Relaxed structures from a DFT study of SiH3N(CH3)2 adsorbed on Ru/Si-terminated CsCl-type RuSi(110) precovered with 7.2 Cl per nm²

They can include metastable forms and reference structures, such as a clean host or a free molecule. Learned potentials proposed many of the starting structures, and made any amorphous part.

A slab (Cl7Ru32Si32), relaxed in rev-vdW-DF2 with the first 32 atoms held:
71
Lattice="10.1525 0 0 -3.3842 9.5719 0 0 0 22.5" pbc="T T F"
Ru 0.846 1.196 6
Si 3.384 1.196 6
Ru 5.922 1.196 6
Si 8.46 1.196 6
Si 0 3.59 6
Ru 2.538 3.59 6
Si 5.076 3.59 6
Ru 7.614 3.59 6
Ru -0.846 5.982 6
Si 1.692 5.982 6
Ru 4.23 5.982 6
Si 6.768 5.982 6
Si -1.692 8.375 6
Ru 0.846 8.375 6
Si 3.384 8.375 6
Ru 5.922 8.375 6
Si 0 0 8.072
Ru 2.538 0 8.072
Si 5.076 0 8.072
Ru 7.614 0 8.072
Ru -0.846 2.393 8.072
Si 1.692 2.393 8.072
Ru 4.23 2.393 8.072
Si 6.768 2.393 8.072
Si -1.692 4.786 8.072
Ru 0.846 4.786 8.072
Si 3.384 4.786 8.072
Ru 5.922 4.786 8.072
Ru -2.538 7.179 8.072
Si 0 7.179 8.072
Ru 2.538 7.179 8.072
Si 5.076 7.179 8.072
Ru 0.812 1.211 10.069
Ru 5.926 1.162 10.072
Ru 2.554 3.576 10.082
Ru 7.617 3.613 10.059
Ru -0.87 5.995 10.06
Ru 4.23 5.983 10.088
Ru 0.846 8.365 10.081
Ru 5.898 8.409 10.092
Si 3.392 1.208 10.168
Si -0.017 3.577 10.152
Si 5.127 3.559 10.233
Si 1.682 5.993 10.162
Si 6.754 5.999 10.19
Si -1.702 8.377 10.153
Si 3.401 8.368 10.219
Si 8.424 1.231 10.265
Si 5.113 0.035 12.145
Ru 0.839 4.74 12.069
Si 3.393 4.787 12.112
Ru 2.549 7.126 12.134
Ru -2.482 7.209 12.123
Ru -0.843 9.555 12.069
Ru -0.788 2.432 12.183
Ru 4.266 2.351 12.158
Ru 5.974 4.788 12.161
Si 8.423 4.817 12.245
Si -0.013 0.071 12.262
Si 1.731 2.37 12.318
Si 0.031 7.157 12.325
Ru 4.229 9.545 12.259
Si 5.057 7.126 12.461
Si 6.727 2.425 12.929
Cl -0.542 4.053 14.22
Cl -2.397 8.801 14.206
Cl 2.851 2.478 14.325
Cl 1.142 7.302 14.322
Cl 5.405 5.978 14.38
Cl 4.308 9.228 14.602
Cl 6.591 2.68 15.005

A slab (Cl7Ru32Si32), relaxed in rev-vdW-DF2 with the first 32 atoms held:
71
Lattice="10.1525 0 0 -3.3842 9.5719 0 0 0 22.5" pbc="T T F"
Ru 0.846 1.196 6
Si 3.384 1.196 6
Ru 5.922 1.196 6
Si 8.46 1.196 6
Si 0 3.59 6
Ru 2.538 3.59 6
Si 5.076 3.59 6
Ru 7.614 3.59 6
Ru -0.846 5.982 6
Si 1.692 5.982 6
Ru 4.23 5.982 6
Si 6.768 5.982 6
Si -1.692 8.375 6
Ru 0.846 8.375 6
Si 3.384 8.375 6
Ru 5.922 8.375 6
Si 0 0 8.072
Ru 2.538 0 8.072
Si 5.076 0 8.072
Ru 7.614 0 8.072
Ru -0.846 2.393 8.072
Si 1.692 2.393 8.072
Ru 4.23 2.393 8.072
Si 6.768 2.393 8.072
Si -1.692 4.786 8.072
Ru 0.846 4.786 8.072
Si 3.384 4.786 8.072
Ru 5.922 4.786 8.072
Ru -2.538 7.179 8.072
Si 0 7.179 8.072
Ru 2.538 7.179 8.072
Si 5.076 7.179 8.072
Ru 0.831 1.18 10.029
Ru 2.569 3.601 10.017
Ru 5.97 1.198 10.074
Si 5.076 3.605 10.148
Ru 7.648 3.6 10.124
Ru -0.865 6.009 10.083
Ru 4.242 6.003 10.071
Ru 0.858 8.388 10.093
Ru 5.896 8.39 10.12
Si 3.366 1.228 10.194
Si 8.493 1.185 10.236
Si 0.031 3.53 10.171
Si 1.695 5.957 10.157
Si 6.774 6.009 10.212
Si -1.7 8.412 10.189
Si 3.365 8.38 10.22
Ru 2.505 0.101 12.115
Ru 4.257 2.458 12.097
Ru 0.861 4.695 12.06
Ru 5.853 4.793 12.122
Si 0 7.139 12.147
Ru 2.46 7.138 12.128
Si 5.072 7.151 12.134
Si 6.812 2.341 12.191
Ru -0.764 2.381 12.178
Ru -2.449 7.23 12.179
Ru 4.181 9.555 12.242
Si 8.401 4.874 12.285
Si 3.324 4.774 12.379
Si 1.635 9.515 12.433
Si 0.013 0.055 12.511
Si 1.755 2.38 12.812
Cl 5.812 3.132 14.163
Cl -1.088 3.953 14.239
Cl 2.974 5.912 14.347
Cl 7.201 8.326 14.388
Cl 0.547 9.395 14.37
Cl 4.087 9.554 14.597
Cl 1.849 2.513 14.918

A slab (Cl7Ru32Si32), relaxed in rev-vdW-DF2 with the first 32 atoms held:
71
Lattice="10.1525 0 0 -3.3842 9.5719 0 0 0 22.5" pbc="T T F"
Ru 0.846 1.196 6
Si 3.384 1.196 6
Ru 5.922 1.196 6
Si 8.46 1.196 6
Si 0 3.59 6
Ru 2.538 3.59 6
Si 5.076 3.59 6
Ru 7.614 3.59 6
Ru -0.846 5.982 6
Si 1.692 5.982 6
Ru 4.23 5.982 6
Si 6.768 5.982 6
Si -1.692 8.375 6
Ru 0.846 8.375 6
Si 3.384 8.375 6
Ru 5.922 8.375 6
Si 0 0 8.072
Ru 2.538 0 8.072
Si 5.076 0 8.072
Ru 7.614 0 8.072
Ru -0.846 2.393 8.072
Si 1.692 2.393 8.072
Ru 4.23 2.393 8.072
Si 6.768 2.393 8.072
Si -1.692 4.786 8.072
Ru 0.846 4.786 8.072
Si 3.384 4.786 8.072
Ru 5.922 4.786 8.072
Ru -2.538 7.179 8.072
Si 0 7.179 8.072
Ru 2.538 7.179 8.072
Si 5.076 7.179 8.072
Ru 0.855 1.194 10.041
Ru 7.602 3.587 10.031
Ru 5.936 1.187 10.062
Ru 2.509 3.604 10.094
Si 5.097 3.598 10.147
Ru -0.832 6.018 10.058
Ru 4.209 5.992 10.107
Ru 0.877 8.368 10.119
Ru 5.912 8.368 10.1
Si 3.394 1.191 10.164
Si 8.46 1.19 10.17
Si -0.042 3.601 10.185
Si 1.665 5.969 10.217
Si 6.818 5.963 10.232
Si -1.703 8.387 10.183
Si 3.376 8.379 10.223
Ru 2.506 0.068 12.11
Ru 4.28 2.415 12.058
Ru 9.306 2.364 12.087
Ru 5.963 4.726 12.132
Si 5.081 7.173 12.15
Ru 7.649 0.005 12.16
Ru 0.729 4.736 12.173
Si 3.362 4.799 12.226
Si -0.026 7.079 12.177
Ru 2.529 7.144 12.225
Ru -2.482 7.192 12.171
Si 1.705 2.346 12.267
Si 6.804 2.398 12.306
Si 1.648 9.549 12.34
Si 6.763 9.54 12.425
Si 8.401 4.851 12.887
Cl 4.468 4.238 14.195
Cl 3.825 0.106 14.311
Cl 7.268 1.346 14.332
Cl 1.242 3.306 14.277
Cl 7.042 8.351 14.394
Cl 2.561 7.098 14.577
Cl 8.36 4.752 14.987

A slab (Cl7Ru32Si32), relaxed in rev-vdW-DF2 with the first 32 atoms held:
71
Lattice="10.1525 0 0 -3.3842 9.5719 0 0 0 22.5" pbc="T T F"
Ru 0.846 1.196 6
Si 3.384 1.196 6
Ru 5.922 1.196 6
Si 8.46 1.196 6
Si 0 3.59 6
Ru 2.538 3.59 6
Si 5.076 3.59 6
Ru 7.614 3.59 6
Ru -0.846 5.982 6
Si 1.692 5.982 6
Ru 4.23 5.982 6
Si 6.768 5.982 6
Si -1.692 8.375 6
Ru 0.846 8.375 6
Si 3.384 8.375 6
Ru 5.922 8.375 6
Si 0 0 8.072
Ru 2.538 0 8.072
Si 5.076 0 8.072
Ru 7.614 0 8.072
Ru -0.846 2.393 8.072
Si 1.692 2.393 8.072
Ru 4.23 2.393 8.072
Si 6.768 2.393 8.072
Si -1.692 4.786 8.072
Ru 0.846 4.786 8.072
Si 3.384 4.786 8.072
Ru 5.922 4.786 8.072
Ru -2.538 7.179 8.072
Si 0 7.179 8.072
Ru 2.538 7.179 8.072
Si 5.076 7.179 8.072
Ru 0.826 1.2 10.032
Ru 2.555 3.617 10.035
Ru 5.962 1.175 10.113
Ru 7.619 3.591 10.107
Ru -0.87 6.016 10.066
Si 1.682 5.98 10.131
Ru 4.243 5.993 10.094
Ru 0.859 8.39 10.087
Ru 5.904 8.384 10.085
Si 3.349 1.23 10.153
Si 8.502 1.191 10.236
Si 0.01 3.558 10.201
Si 5.085 3.59 10.197
Si 6.774 5.995 10.212
Si -1.727 8.403 10.188
Si 3.418 8.355 10.207
Ru 2.54 0.094 12.083
Ru 4.161 2.378 12.11
Si 3.381 4.69 12.135
Ru 0.851 4.803 12.076
Ru 2.519 7.086 12.109
Ru -0.77 2.385 12.188
Si 6.761 2.4 12.17
Ru 5.979 4.782 12.16
Ru -2.501 7.201 12.172
Si -0.064 7.191 12.197
Si 1.807 9.489 12.188
Ru 4.261 9.557 12.232
Si 5.01 7.112 12.395
Si 0.085 0.045 12.503
Si 8.445 4.762 12.455
Si 1.671 2.457 12.795
Cl 4.214 0.53 14.115
Cl 1.033 6.626 14.196
Cl 8.746 3.659 14.395
Cl 5.277 5.866 14.358
Cl -2.78 8.489 14.411
Cl 7.529 0.077 14.591
Cl 1.824 2.651 14.897

A slab (C2Cl7H9NRu32Si33), relaxed in rev-vdW-DF2 with the first 32 atoms held:
84
Lattice="10.1525 0 0 -3.3842 9.5719 0 0 0 25" pbc="T T F"
Ru 0.846 1.196 6
Si 3.384 1.196 6
Ru 5.922 1.196 6
Si 8.46 1.196 6
Si 0 3.59 6
Ru 2.538 3.59 6
Si 5.076 3.59 6
Ru 7.614 3.59 6
Ru -0.846 5.982 6
Si 1.692 5.982 6
Ru 4.23 5.982 6
Si 6.768 5.982 6
Si -1.692 8.375 6
Ru 0.846 8.375 6
Si 3.384 8.375 6
Ru 5.922 8.375 6
Si 0 0 8.072
Ru 2.538 0 8.072
Si 5.076 0 8.072
Ru 7.614 0 8.072
Ru -0.846 2.393 8.072
Si 1.692 2.393 8.072
Ru 4.23 2.393 8.072
Si 6.768 2.393 8.072
Si -1.692 4.786 8.072
Ru 0.846 4.786 8.072
Si 3.384 4.786 8.072
Ru 5.922 4.786 8.072
Ru -2.538 7.179 8.072
Si 0 7.179 8.072
Ru 2.538 7.179 8.072
Si 5.076 7.179 8.072
Ru 4.238 5.944 10.05
Ru 0.857 1.198 10.101
Ru 5.909 1.213 10.085
Ru 2.557 3.564 10.106
Ru 7.614 3.63 10.073
Ru -0.868 6.006 10.117
Si -1.706 8.364 10.126
Ru 0.84 8.392 10.107
Ru 5.945 8.381 10.062
Si 3.387 1.201 10.188
Si 8.428 1.24 10.179
Si 0.023 3.611 10.187
Si 5.072 3.571 10.246
Si 1.747 5.977 10.182
Si 6.688 5.962 10.209
Si 3.434 8.368 10.201
Ru 7.672 0.034 12.142
Ru -0.876 2.494 12.103
Ru 0.874 4.871 12.145
Si 0.018 7.147 12.115
Ru 2.67 7.189 12.101
Si 6.696 9.538 12.077
Ru 4.187 2.3 12.244
Ru 5.914 4.749 12.243
Si -1.685 4.8 12.204
Ru -0.92 9.488 12.175
Ru 7.526 7.149 12.275
Si 1.647 2.3 12.366
Si 3.448 4.83 12.421
Si 1.616 9.506 12.355
Si 6.758 2.367 12.527
Si 5.066 7.213 12.948
H 2.526 0.014 13.878
H 7.576 6.72 13.886
Cl 0.408 2.293 14.312
Cl 2.248 4.916 14.335
Si -1.966 8.339 14.311
Cl 1.803 8.333 14.292
Cl 7.278 1.213 14.376
Cl 4.035 2.148 14.611
Cl 6.526 4.481 14.58
H -0.756 5.729 14.909
H -2.997 9.226 14.898
Cl 4.93 7.356 15.048
N -1.174 7.657 15.666
C -0.575 6.343 15.801
H 0.516 6.417 15.959
H -1.016 5.816 16.666
H -1.468 9.478 16.704
C -0.949 8.516 16.824
H 0.13 8.724 16.952
H -1.322 8.027 17.74

A slab (C2Cl7H9NRu32Si33), relaxed in rev-vdW-DF2 with the first 32 atoms held:
84
Lattice="10.1525 0 0 -3.3842 9.5719 0 0 0 25" pbc="T T F"
Ru 0.846 1.196 6
Si 3.384 1.196 6
Ru 5.922 1.196 6
Si 8.46 1.196 6
Si 0 3.59 6
Ru 2.538 3.59 6
Si 5.076 3.59 6
Ru 7.614 3.59 6
Ru -0.846 5.982 6
Si 1.692 5.982 6
Ru 4.23 5.982 6
Si 6.768 5.982 6
Si -1.692 8.375 6
Ru 0.846 8.375 6
Si 3.384 8.375 6
Ru 5.922 8.375 6
Si 0 0 8.072
Ru 2.538 0 8.072
Si 5.076 0 8.072
Ru 7.614 0 8.072
Ru -0.846 2.393 8.072
Si 1.692 2.393 8.072
Ru 4.23 2.393 8.072
Si 6.768 2.393 8.072
Si -1.692 4.786 8.072
Ru 0.846 4.786 8.072
Si 3.384 4.786 8.072
Ru 5.922 4.786 8.072
Ru -2.538 7.179 8.072
Si 0 7.179 8.072
Ru 2.538 7.179 8.072
Si 5.076 7.179 8.072
Ru 4.229 5.965 10.033
Ru 0.851 1.222 10.111
Ru 5.908 1.177 10.062
Ru 2.586 3.563 10.122
Ru 7.614 3.635 10.061
Ru -0.863 6.003 10.107
Si -1.692 8.376 10.129
Ru 0.823 8.389 10.107
Ru 5.964 8.389 10.07
Si 3.405 1.213 10.207
Si 8.41 1.247 10.219
Si 0.013 3.6 10.189
Si 1.742 5.978 10.169
Si 6.684 5.974 10.195
Si 3.445 8.37 10.205
Si 5.099 3.569 10.26
Ru 9.22 2.505 12.139
Ru 0.875 4.849 12.128
Si 0.022 7.152 12.115
Ru 2.637 7.186 12.091
Si 6.705 9.546 12.085
Ru 5.835 4.846 12.207
Si 8.447 4.793 12.153
Ru -0.924 9.528 12.178
Ru 4.306 9.562 12.179
Ru 4.277 2.301 12.272
Ru 7.593 7.134 12.284
Si 1.658 9.524 12.329
Si 1.635 2.312 12.353
Si 3.407 4.816 12.408
Si 5.066 7.195 12.924
Si 6.826 2.492 12.951
H 2.515 0.015 13.889
H 7.599 6.7 13.884
Cl 0.36 2.295 14.314
Cl 2.232 4.886 14.336
Cl 1.747 8.249 14.277
Si -1.97 8.347 14.315
Cl 7.323 0.937 14.501
Cl 6.621 4.143 14.531
Cl 4.046 2.126 14.642
H -0.754 5.737 14.916
H -3.022 9.214 14.895
Cl 4.969 7.174 15.045
N -1.199 7.656 15.681
C -0.592 6.347 15.816
H 0.496 6.424 15.987
H -1.038 5.811 16.673
H -1.51 9.473 16.721
C -0.975 8.519 16.837
H 0.101 8.743 16.956
H -1.334 8.025 17.756

A slab (C2Cl7H9NRu32Si33), relaxed in rev-vdW-DF2 with the first 32 atoms held:
84
Lattice="10.1525 0 0 -3.3842 9.5719 0 0 0 25" pbc="T T F"
Ru 0.846 1.196 6
Si 3.384 1.196 6
Ru 5.922 1.196 6
Si 8.46 1.196 6
Si 0 3.59 6
Ru 2.538 3.59 6
Si 5.076 3.59 6
Ru 7.614 3.59 6
Ru -0.846 5.982 6
Si 1.692 5.982 6
Ru 4.23 5.982 6
Si 6.768 5.982 6
Si -1.692 8.375 6
Ru 0.846 8.375 6
Si 3.384 8.375 6
Ru 5.922 8.375 6
Si 0 0 8.072
Ru 2.538 0 8.072
Si 5.076 0 8.072
Ru 7.614 0 8.072
Ru -0.846 2.393 8.072
Si 1.692 2.393 8.072
Ru 4.23 2.393 8.072
Si 6.768 2.393 8.072
Si -1.692 4.786 8.072
Ru 0.846 4.786 8.072
Si 3.384 4.786 8.072
Ru 5.922 4.786 8.072
Ru -2.538 7.179 8.072
Si 0 7.179 8.072
Ru 2.538 7.179 8.072
Si 5.076 7.179 8.072
Ru 4.231 5.959 10.041
Ru 0.875 1.197 10.095
Ru 5.92 1.229 10.101
Ru 2.554 3.573 10.107
Ru 7.622 3.629 10.085
Ru -0.841 6.013 10.089
Si -1.699 8.361 10.123
Ru 0.841 8.42 10.113
Ru 5.956 8.38 10.052
Si 3.391 1.213 10.188
Si 8.44 1.224 10.163
Si 0.009 3.621 10.198
Si 5.068 3.593 10.241
Si 1.73 5.968 10.185
Si 6.7 5.95 10.202
Si 3.429 8.352 10.191
Ru -0.871 2.463 12.089
Si -0.004 7.136 12.1
Ru 2.634 7.184 12.098
Si 6.702 9.539 12.064
Ru 4.303 9.558 12.12
Ru 4.198 2.321 12.246
Ru 5.869 4.801 12.215
Ru 0.844 4.858 12.162
Ru 7.571 7.132 12.227
Ru -0.924 9.51 12.2
Si 1.637 2.306 12.376
Si 6.741 2.306 12.363
Si 1.6 9.502 12.358
Si 8.394 4.737 12.466
Si 3.401 4.817 12.452
Si 5.052 7.153 12.913
H 2.553 0.115 13.88
H 7.591 6.871 13.885
Cl 7.302 1.178 14.305
Cl 0.403 2.308 14.33
Cl 1.82 8.346 14.294
Si -1.959 8.428 14.284
Cl 7.118 4.479 14.449
Cl 2.208 4.931 14.364
Cl 4.157 2.265 14.621
H -3.068 9.25 14.82
H -0.509 5.957 14.917
Cl 4.968 7.191 15.03
N -1.197 7.799 15.685
C -0.494 6.542 15.846
H 0.561 6.708 16.126
H -0.972 5.936 16.638
H 1.668 0 16.717
C -1.114 8.663 16.858
H -0.068 8.97 17.043
H -1.486 8.131 17.75

A slab (C2Cl7H9NRu32Si33), relaxed in rev-vdW-DF2 with the first 32 atoms held:
84
Lattice="10.1525 0 0 -3.3842 9.5719 0 0 0 25" pbc="T T F"
Ru 0.846 1.196 6
Si 3.384 1.196 6
Ru 5.922 1.196 6
Si 8.46 1.196 6
Si 0 3.59 6
Ru 2.538 3.59 6
Si 5.076 3.59 6
Ru 7.614 3.59 6
Ru -0.846 5.982 6
Si 1.692 5.982 6
Ru 4.23 5.982 6
Si 6.768 5.982 6
Si -1.692 8.375 6
Ru 0.846 8.375 6
Si 3.384 8.375 6
Ru 5.922 8.375 6
Si 0 0 8.072
Ru 2.538 0 8.072
Si 5.076 0 8.072
Ru 7.614 0 8.072
Ru -0.846 2.393 8.072
Si 1.692 2.393 8.072
Ru 4.23 2.393 8.072
Si 6.768 2.393 8.072
Si -1.692 4.786 8.072
Ru 0.846 4.786 8.072
Si 3.384 4.786 8.072
Ru 5.922 4.786 8.072
Ru -2.538 7.179 8.072
Si 0 7.179 8.072
Ru 2.538 7.179 8.072
Si 5.076 7.179 8.072
Ru 0.828 1.179 10.035
Ru 2.565 3.602 10.015
Ru 5.969 1.196 10.08
Si 5.079 3.604 10.143
Ru 7.651 3.598 10.118
Ru -0.864 6.015 10.085
Ru 4.243 5.999 10.075
Ru 0.86 8.392 10.093
Ru 5.898 8.386 10.119
Si 3.359 1.224 10.188
Si 8.493 1.184 10.235
Si 0.03 3.535 10.174
Si 1.689 5.964 10.152
Si 6.781 6.005 10.214
Si -1.696 8.407 10.195
Si 3.37 8.379 10.216
Ru 2.514 0.098 12.119
Ru 4.238 2.463 12.082
Ru 0.859 4.715 12.062
Ru 5.868 4.785 12.117
Ru 2.463 7.143 12.123
Si 5.077 7.154 12.135
Si 6.795 2.344 12.186
Ru -0.767 2.384 12.182
Si -0.002 7.131 12.2
Ru -2.458 7.223 12.185
Ru 4.19 9.558 12.242
Si 3.334 4.776 12.333
Si 8.416 4.852 12.31
Si 1.658 9.521 12.379
Si 0.029 0.057 12.492
Si 1.735 2.379 12.801
Cl 5.757 3.116 14.163
Cl -1.206 3.807 14.277
Cl 3.034 5.932 14.33
Cl 0.571 9.511 14.333
Cl 7.208 8.312 14.403
Cl 4.097 9.561 14.606
H -0.057 6.648 14.669
Cl 1.838 2.561 14.914
Si -0.218 6.391 16.163
H -1.665 6.144 16.419
H 0.641 5.221 16.494
H 2.028 8.87 16.809
H 2.982 0.16 17.012
H 2.298 7.138 17.132
N 0.27 7.718 17.154
H -1.672 8.518 17.325
C 1.675 8.003 17.399
C -0.63 8.789 17.543
H 1.838 8.23 18.467
H -0.541 8.986 18.627

A slab (C2Cl7H9NRu32Si33), relaxed in rev-vdW-DF2 with the first 32 atoms held:
84
Lattice="10.1525 0 0 -3.3842 9.5719 0 0 0 25" pbc="T T F"
Ru 0.846 1.196 6
Si 3.384 1.196 6
Ru 5.922 1.196 6
Si 8.46 1.196 6
Si 0 3.59 6
Ru 2.538 3.59 6
Si 5.076 3.59 6
Ru 7.614 3.59 6
Ru -0.846 5.982 6
Si 1.692 5.982 6
Ru 4.23 5.982 6
Si 6.768 5.982 6
Si -1.692 8.375 6
Ru 0.846 8.375 6
Si 3.384 8.375 6
Ru 5.922 8.375 6
Si 0 0 8.072
Ru 2.538 0 8.072
Si 5.076 0 8.072
Ru 7.614 0 8.072
Ru -0.846 2.393 8.072
Si 1.692 2.393 8.072
Ru 4.23 2.393 8.072
Si 6.768 2.393 8.072
Si -1.692 4.786 8.072
Ru 0.846 4.786 8.072
Si 3.384 4.786 8.072
Ru 5.922 4.786 8.072
Ru -2.538 7.179 8.072
Si 0 7.179 8.072
Ru 2.538 7.179 8.072
Si 5.076 7.179 8.072
Ru 0.829 1.179 10.03
Ru 2.569 3.6 10.017
Ru 5.965 1.196 10.073
Si 5.076 3.606 10.147
Ru 7.643 3.6 10.119
Ru -0.867 6.007 10.085
Ru 4.244 6.004 10.073
Ru 0.859 8.384 10.095
Ru 5.899 8.391 10.129
Si 3.365 1.228 10.193
Si 8.488 1.186 10.229
Si 0.034 3.535 10.168
Si 1.696 5.959 10.157
Si 6.776 6.01 10.217
Si -1.697 8.41 10.189
Si 3.366 8.38 10.221
Ru 2.508 0.101 12.113
Ru 4.254 2.461 12.097
Ru 0.863 4.702 12.063
Ru 5.855 4.791 12.125
Ru 2.467 7.138 12.132
Si 5.074 7.15 12.138
Si 6.812 2.34 12.181
Ru -0.765 2.393 12.169
Si 0.004 7.134 12.152
Ru -2.442 7.228 12.187
Ru 4.178 9.56 12.241
Si 8.404 4.871 12.285
Si 3.326 4.776 12.375
Si 1.636 9.516 12.426
Si 0.014 0.076 12.463
Si 1.755 2.382 12.813
Cl 5.79 3.105 14.155
Cl -1.099 3.881 14.234
Cl 3.003 5.928 14.364
Cl -2.963 8.385 14.369
Cl 0.554 9.392 14.379
Cl 4.086 9.563 14.602
Cl 1.861 2.517 14.929
H 6.692 5.773 15.532
H 0.392 6.156 16.009
H -1.079 7.166 15.961
C -0.495 6.476 16.586
Si 7.123 5.382 16.907
N -1.293 5.325 16.972
H 0.337 4.006 17.129
H 6.635 4.019 17.258
H -0.131 7.04 17.468
C -0.559 4.307 17.701
H -1.182 3.416 17.857
H 6.543 6.383 17.862
H -0.216 4.672 18.69

A slab (C2Cl7H9NRu32Si33), relaxed in rev-vdW-DF2 with the first 32 atoms held:
84
Lattice="10.1525 0 0 -3.3842 9.5719 0 0 0 25" pbc="T T F"
Ru 0.846 1.196 6
Si 3.384 1.196 6
Ru 5.922 1.196 6
Si 8.46 1.196 6
Si 0 3.59 6
Ru 2.538 3.59 6
Si 5.076 3.59 6
Ru 7.614 3.59 6
Ru -0.846 5.982 6
Si 1.692 5.982 6
Ru 4.23 5.982 6
Si 6.768 5.982 6
Si -1.692 8.375 6
Ru 0.846 8.375 6
Si 3.384 8.375 6
Ru 5.922 8.375 6
Si 0 0 8.072
Ru 2.538 0 8.072
Si 5.076 0 8.072
Ru 7.614 0 8.072
Ru -0.846 2.393 8.072
Si 1.692 2.393 8.072
Ru 4.23 2.393 8.072
Si 6.768 2.393 8.072
Si -1.692 4.786 8.072
Ru 0.846 4.786 8.072
Si 3.384 4.786 8.072
Ru 5.922 4.786 8.072
Ru -2.538 7.179 8.072
Si 0 7.179 8.072
Ru 2.538 7.179 8.072
Si 5.076 7.179 8.072
Ru 0.831 1.18 10.031
Ru 2.568 3.602 10.018
Ru 5.971 1.196 10.078
Si 5.075 3.607 10.147
Ru 7.648 3.599 10.128
Ru -0.866 6.008 10.085
Ru 4.241 6.004 10.072
Ru 0.855 8.39 10.095
Ru 5.896 8.391 10.124
Si 3.365 1.23 10.194
Si 8.495 1.183 10.237
Si 0.032 3.53 10.169
Si 1.694 5.957 10.157
Si 6.772 6.01 10.21
Si -1.7 8.414 10.19
Si 3.366 8.381 10.222
Ru 2.504 0.106 12.118
Ru 4.257 2.462 12.095
Ru 0.861 4.693 12.061
Ru 5.851 4.797 12.122
Si 0 7.139 12.148
Ru 2.457 7.141 12.128
Si 5.073 7.15 12.137
Si 6.823 2.334 12.179
Ru -0.76 2.381 12.18
Ru -2.448 7.232 12.181
Si 8.398 4.88 12.272
Ru 4.184 9.554 12.252
Si 3.322 4.775 12.377
Si 1.637 9.518 12.423
Si 0.015 0.057 12.507
Si 1.766 2.389 12.815
Cl 5.821 3.118 14.145
Cl -1.078 3.963 14.237
Cl 2.952 5.949 14.348
Cl 7.21 8.311 14.397
Cl 0.543 9.393 14.373
Cl 4.099 9.549 14.619
Cl 1.853 2.52 14.936
H 6.505 5.603 16.29
H 5.695 1.214 16.668
H 7.982 2.101 16.695
H 4.237 4.738 16.775
H 4.336 2.277 17.131
N 6.243 3.165 17.238
H 8.259 3.778 17.247
Si 5.656 4.801 17.222
C 5.375 2.01 17.367
C 7.654 2.876 17.413
H 5.406 1.587 18.391
H 7.869 2.5 18.434
H 5.715 5.465 18.568

A slab (Cl7Ru32Si32), relaxed in rev-vdW-DF2 with the first 32 atoms held:
71
Lattice="10.1525 0 0 -3.3842 9.5719 0 0 0 25" pbc="T T F"
Ru 0.846 1.196 6
Si 3.384 1.196 6
Ru 5.922 1.196 6
Si 8.46 1.196 6
Si 0 3.59 6
Ru 2.538 3.59 6
Si 5.076 3.59 6
Ru 7.614 3.59 6
Ru -0.846 5.982 6
Si 1.692 5.982 6
Ru 4.23 5.982 6
Si 6.768 5.982 6
Si -1.692 8.375 6
Ru 0.846 8.375 6
Si 3.384 8.375 6
Ru 5.922 8.375 6
Si 0 0 8.072
Ru 2.538 0 8.072
Si 5.076 0 8.072
Ru 7.614 0 8.072
Ru -0.846 2.393 8.072
Si 1.692 2.393 8.072
Ru 4.23 2.393 8.072
Si 6.768 2.393 8.072
Si -1.692 4.786 8.072
Ru 0.846 4.786 8.072
Si 3.384 4.786 8.072
Ru 5.922 4.786 8.072
Ru -2.538 7.179 8.072
Si 0 7.179 8.072
Ru 2.538 7.179 8.072
Si 5.076 7.179 8.072
Ru 5.947 1.154 10.029
Ru 7.591 3.631 10.039
Ru 4.218 5.966 10.041
Ru 0.822 1.216 10.102
Ru 2.566 3.57 10.143
Ru -0.839 5.965 10.052
Ru 0.814 8.376 10.1
Ru 5.955 8.401 10.054
Si 3.406 1.225 10.192
Si 8.427 1.215 10.206
Si -0.018 3.601 10.182
Si 5.11 3.599 10.239
Si 1.692 5.984 10.184
Si 6.74 6.021 10.204
Si 3.457 8.334 10.21
Si -1.677 8.373 10.191
Si 1.813 9.571 12.042
Ru 9.118 2.465 12.13
Ru 0.821 4.831 12.131
Si 8.423 4.78 12.137
Ru 2.545 7.15 12.133
Ru 2.527 0.156 12.172
Ru 4.421 2.298 12.178
Ru 5.849 4.908 12.193
Ru -2.431 7.179 12.151
Si -3.353 9.507 12.192
Ru 4.352 9.487 12.17
Si 1.458 2.383 12.257
Si 3.4 4.774 12.379
Si 0.051 7.33 12.499
Si 5.059 7.176 12.858
Si 6.777 2.419 13.001
Cl 3.488 1.179 14.267
Cl 0.133 2.101 14.309
Cl 2.41 4.494 14.341
Cl 1.211 7.505 14.402
Cl 7.096 0.761 14.486
Cl 6.434 4.049 14.527
Cl 5.324 7.264 14.955
